Calculated properties

Ag3Pt [I4/mmm]
functional: r²SCAN
volumetric mass density: 12.93 g/cm³
⟨d_NN⟩: 2.856 Å
unit-cell edge length a: 4.084 Å
c: 7.985 Å
average nearest-neighbor distance at the 12-coordinate Ag site: 2.866 Å

B2 iron monosilicide, (110) biaxial strain, ε = -2%
functional: r²SCAN
volumetric mass density: 7.040 g/cm³
⟨d_NN⟩: 2.314 Å
minimum distance from Fe to its nearest neighbors: 2.314 Å
d_max from Fe to its first coordination shell: 2.373 Å
ε_zz (z normal to the (110) plane): 1.712 %
expt.: unstrained FeSi (P213): density = 6.162 g/cm³ (X-ray)

Ag2CdPbO4 [I-42m]
functional: r²SCAN
volumetric mass density: 7.318 g/cm³
⟨d_NN⟩: 2.165 Å
unit-cell edge length a: 4.986 Å
c: 10.94 Å
average nearest-neighbor distance at the 4-coordinate Ag site: 2.326 Å

Cs5RbAu4I2 (cesium rubidium gold iodide) [C2/m]
functional: HSE
volumetric mass density: 4.637 g/cm³
⟨d_NN⟩: 3.707 Å
unit-cell edge length a: 9.218 Å
b lattice parameter: 16.01 Å
c: 9.217 Å
angle between the a and c axes of the conventional cell: 109.4 deg

SrCu2SiSe4 [I-42m]
functional: r²SCAN
volumetric mass density: 5.056 g/cm³
⟨d_NN⟩: 2.434 Å
unit-cell edge length a: 6.560 Å
c: 8.527 Å
average nearest-neighbor distance at the 4-coordinate Sr site: 3.099 Å

KLaHf2O6 (potassium lanthanum hafnium oxide) [C2/m]
functional: r²SCAN
volumetric mass density: 5.570 g/cm³
⟨d_NN⟩: 2.094 Å
unit-cell edge length a: 11.82 Å
b lattice parameter: 5.706 Å
c: 6.041 Å
angle between the a and c axes of the conventional cell: 112.6 deg

BaPdAlSi2 (barium palladium aluminum silicide) [I4mm]
functional: r²SCAN
volumetric mass density: 5.215 g/cm³
⟨d_NN⟩: 2.691 Å
unit-cell edge length a: 4.466 Å
c: 10.44 Å
average nearest-neighbor distance at the 5-coordinate Al site: 2.669 Å

MnRuZn4 intermetallic [P4/mmm]
functional: GGA-PBEsol
volumetric mass density: 8.750 g/cm³
⟨d_NN⟩: 2.573 Å
unit-cell edge length a: 2.851 Å
c: 9.750 Å
average nearest-neighbor distance at the 12-coordinate Ru site: 2.669 Å

KNaCdSnS4 [I-4]
functional: r²SCAN
volumetric mass density: 3.267 g/cm³
⟨d_NN⟩: 2.568 Å
unit-cell edge length a: 7.008 Å
c: 8.722 Å
K–neighbour distance averaged over the 4 closest atoms: 3.210 Å
Na–neighbour distance averaged over the 4 closest atoms: 2.788 Å

V2In [I4/mmm]
functional: r²SCAN
volumetric mass density: 7.556 g/cm³
⟨d_NN⟩: 2.625 Å
unit-cell edge length a: 3.184 Å
c: 9.393 Å
average nearest-neighbor distance at the 14-coordinate In site: 2.973 Å

InGa5N5As [P3m1]
functional: r²SCAN
volumetric mass density: 6.170 g/cm³
⟨d_NN⟩: 2.002 Å
unit-cell edge length a: 3.351 Å
c: 16.84 Å
average nearest-neighbor distance at the 4-coordinate N site: 2.027 Å

MoNi2 [Cmcm]
functional: r²SCAN
volumetric mass density: 9.829 g/cm³
⟨d_NN⟩: 2.517 Å
unit-cell edge length a: 7.680 Å
b lattice parameter: 4.484 Å
c: 4.186 Å
average nearest-neighbor distance at the 12-coordinate Ni site: 2.564 Å

Tl2LiAgThO4 [Cm]
functional: HSE
volumetric mass density: 7.316 g/cm³
⟨d_NN⟩: 2.082 Å
unit-cell edge length a: 12.32 Å
b lattice parameter: 3.725 Å
c: 9.215 Å
angle between the a and c axes of the conventional cell: 118.4 deg

Ti2MoPt [Fm-3m]
functional: r²SCAN
volumetric mass density: 10.46 g/cm³
⟨d_NN⟩: 2.712 Å
unit-cell edge length a: 6.263 Å
average nearest-neighbor distance at the 8-coordinate Pt site: 2.712 Å

CaP2 (calcium phosphide) [P21/m]
functional: GGA-PBEsol
volumetric mass density: 2.903 g/cm³
⟨d_NN⟩: 2.482 Å
unit-cell edge length a: 4.177 Å
b lattice parameter: 3.526 Å
c: 8.112 Å
angle between the a and c axes of the conventional cell: 102.4 deg

Ba8CuAu3 intermetallic [C2/m]
functional: r²SCAN
volumetric mass density: 5.820 g/cm³
⟨d_NN⟩: 3.412 Å
unit-cell edge length a: 11.45 Å
b lattice parameter: 11.46 Å
c: 8.138 Å
angle between the a and c axes of the conventional cell: 110.6 deg